At the CCSD(T) with a fixed core hole on r2SCAN+rVV10 geometries level, an F atom (bonded to Al; one of 3 alike) of gaseous aluminium trifluoride (AlF3) (isolated molecule) (remark: its lab check passed, but lacked some of these elements) shows a F 1s binding energy shift relative to F bonded to H in gas-phase HF of -1.15 eV.
At the DD-RSH-CAM level, a substitutional bismuth impurity at the indium site (Bi(In)) in ordered In₀.₂₅Al₀.₇₅P (space group P4̄3m) (an ordered alloy) (remark: spin-orbit coupling matters here, and is left out) shows a (2+/+) thermodynamic transition level above the valence band edge of 0.86 eV, a (2+/+) thermodynamic transition level below the conduction band edge of 1.69 eV, a (+/0) thermodynamic transition level above the valence band edge of 1.40 eV and a (+/0) thermodynamic transition level below the conduction band edge of 1.15 eV.
At the HSE06 level, the aluminum–hydrogen complex (Al(Zr)–Hᵢ) in ordered Hf₀.₅Zr₀.₅O₂ (space group Pc) (polar orthorhombic phase, Hf and Zr in alternate (001) planes, charge -1, spin 1/2, about C1 symmetry, nucleus: Zr with 7 O at 2.09 to 2.48 Å, with the most spin) (remark: hardly checked against measurements for such a metal; this charge is never the stable one; the orbital term is left out, and may be large; the isotropic part lacks core polarization) shows an axial hyperfine parameter b of ⁹¹Zr (defined by A∥ = a + 2b) of -13.2 MHz.
According to r2SCAN+rVV10 + harmonic transition-state theory on rescaled rev-vdW-DF2 geometries and vibrations, inward diffusion of H at the stepped Ru(10-15) surface (the most weakly bound atom of an adsorbed layer of 9.9 H atoms/nm² (10 per cell), with the others left on the surface, from its most stable site up to 2.15 Å deep to that 2.15 to 4.3 Å deep, no tunneling) (remark: not checked against measurements) has a base-10 logarithm of the rate constant in s⁻¹ at 200 °C of 5.0, a base-10 logarithm of the rate constant in s⁻¹ at 300 °C of 6.4 and a base-10 logarithm of the rate constant in s⁻¹ at 400 °C of 7.4.
At the r2SCAN with a full core hole level, a random O atom in low-density amorphous InGaZnO₄ (5.53 g/cm³) (defect-free) (remark: such values missed their lab check; a learned potential made the glass) shows a mean O K-edge absorption centroid energy of the 5 O atoms bonded to 2 Ga and 1 Zn (window 528–548 eV, broadening 1 eV, energy scale calibrated to the measured peak of ZnO) of 538.71 eV, a mean O K-edge absorption centroid energy of the 5 O atoms bonded to 1 Ga and 2 Zn (window 528–548 eV, broadening 1 eV, energy scale calibrated to the measured peak of ZnO) of 538.67 eV, a mean O K-edge absorption centroid energy of the 4 O atoms bonded to 1 Ga and 3 Zn (window 528–548 eV, broadening 1 eV, energy scale calibrated to the measured peak of ZnO) of 538.59 eV, an O K-edge XAS centroid (528–548 eV, 1 eV broadening, calibrated to the measured ZnO peak, averaged over the 5 O sites bonded to 2 In, 1 Ga and 1 Zn) of 538.42 eV and a mean O K-edge absorption centroid energy of the 5 O atoms bonded to 2 In and 2 Zn (window 528–548 eV, broadening 1 eV, energy scale calibrated to the measured peak of ZnO) of 538.30 eV.
According to ωB97X-D3(BJ), the gas-phase reaction WH(O)₂Cl + H₂ → WH₂(O)₂ + HCl has an entropy of the singlet transition state relative to the separated reactants at 298 K and 1 bar of -118.3 J/(mol K) and a zero-point vibrational energy contribution to the enthalpy of activation from separated reactants along the singlet path of 8.7 kJ mol⁻¹.
According to PBEsol, a lone Ni adatom on stepped Au(111) at the B step (triangular microfacet) (remark: the same calculation in r2SCAN+rVV10 missed its lab check on metal adatoms; the adatom is metastable, as it's lower once it enters or rearranges the surface) has an adatom adsorption energy at the lower step edge, referenced to the isolated atom (negative if bound) of -4.270 eV.
At the RPBE//rev-vdW-DF2 level, the reaction SiH3Cl* → SiH3* + Cl* on Si-terminated PtSi(011) (axes b < a < c) precovered with 5.1 F per nm² (1.58 nm² cell) (remark: not checked against measurements; the surface itself rearranges; the layer rearranges into a higher form than its reference, and a lower one may exist) shows a ΔEr (each adsorbed species calculated separately) of 0.47 eV.
According to PBEsol on HSE06 geometries, Se on Si's site next to interstitial Ni in diamond cubic Si (space group Fd-3m) (charge +1, spin 1/2, about Cs symmetry, nucleus: Si with 1 Ni at 2.31 Å, 3 Si at 2.34 to 2.36 Å and 1 Se at 2.68 Å, 4.21 Å from the atom with the most spin, mean of 2 alike) (remark: probably depends on the cell's size; the isotropic part lacks core polarization) has an isotropic ²⁹Si hyperfine parameter A_iso of -8.30 MHz and a ²⁹Si anisotropic hyperfine parameter b (with A∥ = a + 2b) of -7.69 MHz.
According to ωB97M-V/SMD//B3LYP-D4, the splitting of the silicon–hydrogen bond of Si(SiH₃)₃–H (a cluster mimicking silicon) by HF dissolved in water (2 further explicit waters, etchant at 1 mol/L, an alternative to the lowest path found, direct path with no adduct) (remark: this method missed its lab check) has a ΔG‡(25 °C, largest rise from reactants or any earlier minimum) of 136.4 kJ mol⁻¹.
According to rev-vdW-DF2, CH₃N(CH)CH₂CH₂N(CH₃)CH₃ on Al-terminated Ni₂Al₃(101̄1) has a Bader charge on the adsorbate (net) of -1.63 e, a change in work function due to adsorption of one adsorbate per 1.21 nm² of -1.08 eV and a highest-frequency harmonic mode of the adsorbate of 3035 cm^-1.
At the HSE06 level, P on Ga's site in zinc-blende GaP (space group F-43m) (charge +1, spin 1/2, about C3v symmetry, nucleus: Ga with 4 P at 2.36 Å, 5.87 Å from the atom with the most spin, mean of 3 alike) (remark: the isotropic part lacks core polarization) shows a ⁶⁹Ga principal hyperfine coupling constant (smallest in magnitude) of 35.7 MHz, a ⁶⁹Ga A-tensor eigenvalue of intermediate magnitude of 36.0 MHz and a principal value of A(⁶⁹Ga) with the greatest magnitude of 41.9 MHz.